DFT results

DFT-r2SCAN predicts that WPt [Amm2] has an interband contribution to ε_2 at 3 eV of 28 and an interband contribution to ε_2 at 5 eV of 14.
r2SCAN+rVV10 predicts that Mn2TaTe3 [P21/m] has a Mn 3d partial density of states at the Fermi level per eV per Mn atom of 0.24, a Ta 5d partial density of states at the Fermi level per eV per Ta atom of 0.67, a Te 5s partial density of states at the Fermi level per eV per Te atom of 0.005 and a Te 5p partial density of states at the Fermi level per eV per Te atom of 0.12.
DFT-r2SCAN gives AgIn6Sr2 [P-3m1] a compression modulus of 44 GPa.
DFT-r2SCAN predicts that CmCoH4 [Cmcm] has a density of states effective mass for electrons of 1.2 m_0, a N_c at room temperature of 3.2e+19 cm⁻³, an energy separation to the next conduction band of the same spin of 0.20 eV, a hole eff. mass of 0.68 m_0, a m_dh* of 0.82 m_0 and a N_V (300 K) of 1.9e+19 cm⁻³.
r2SCAN+rVV10 predicts that C6H6Cl2FeN2S2 [C2/c] has an E_f of -0.17 eV per atom.
DFT-r2SCAN predicts that Ce2H2Sn [I4/mmm] has a Fermi-level density of states g(E_F) in the presence of SOC of 0.23 per eV per atom.
DFT-r2SCAN predicts that F3HPb [P21/m] has a Pb-site V_zz of 8.01 ×10²¹ V/m², an asymmetry parameter η of the Pb EFG tensor of 0.43, a H-site V_zz of 1.37 ×10²¹ V/m², an asymmetry parameter η of the H EFG tensor of 0.01, an absolute value of the nuclear quadrupole coupling constant of hydrogen of 0.095 MHz and a maximum hydrogen nuclear quadrupole resonance (NQR) frequency of 0.071 MHz.
DFT-r2SCAN gives CaPdGe3 [P2/m] a real dielectric function ε_1(633 nm) of 2.9 and an optical dielectric constant (imaginary part, 633 nm) of 14.
r2SCAN+rVV10 gives KPPbS4 [P21/m] a K-site V_zz of -0.87 ×10²¹ V/m², an asymmetry parameter η of the K EFG tensor of 0.87, an absolute value of the nuclear quadrupole coupling constant of potassium of 1.27 MHz, a maximum potassium nuclear quadrupole resonance (NQR) frequency of 0.711 MHz, a Pb-site V_zz of 15.7 ×10²¹ V/m² and an asymmetry parameter η of the Pb EFG tensor of 0.63.
DFT-r2SCAN gives Ba2O6PtSn [R-3m] a shortest Pt–O bond length of 2.01 Å, a shortest Sn–O bond length of 2.01 Å and a shortest Ba–O bond length of 2.88 Å.
DFT-HSE06 predicts that Ag2Au6Ge [Cmmm] has a theoretical band-gap energy of 0.00 eV.
r2SCAN+U shifted to the HSE06 gap predicts that V4O9 [C2/m] has a n_∞ of 2.16, a high-frequency dielectric constant ε_∞ of 4.66, a refractive index n (λ = 589 nm) of 2.28, a long-wavelength birefringence of 0.063, a Δn at 589 nm of 0.064 and a direct absorption edge (α = 1 μm⁻¹) of 2.63 eV.